First-principles data

CF* → C* + F* on C-precovered Ru(0001) (3.9 C atoms/nm²) (surface cell area 1.02 nm²) was studied in rev-vdW-DF2 (remark: the layer rearranges into a higher form than its reference, and a lower one may exist; the search may have missed a lower arrangement of the layer), where its TS C···F distance (bond cleavage) equals 1.87 Å, its imaginary frequency of the transition state (magnitude, rigid slab) equals 221 cm⁻¹, its q<sub>ads</sub>(TS), net Bader charge equals -0.85 e and its ΔE<sub>ZPE</sub>‡ for the forward reaction equals -0.04 eV. Within rev-vdW-DF2, the cleavage of CC(O)CHC(CF)O* into CC(O)CHC(C)O* and F* on Al/Cu-terminated η2-CuAl(001) (setting with b shortest and a longest) (remark: the surface itself rearranges) is found to have a TS C···F distance (bond cleavage) of 1.93 Å, an imaginary frequency of the transition state (magnitude, rigid slab) of 260 cm⁻¹, a q<sub>ads</sub>(TS), net Bader charge of -4.35 e and a ΔE<sub>ZPE</sub>‡ for the forward reaction of -0.06 eV.